We ran rev-vdW-DF2 on AlCl3 adsorbed on Al-terminated Ni2Al3(10-11) (remark: this method missed its lab check) and found that its ΔE_ads (negative for stable adsorption) is -2.56 eV and its formation energy referenced to solid Al and gas-phase HCl and H₂ is -5.56 eV.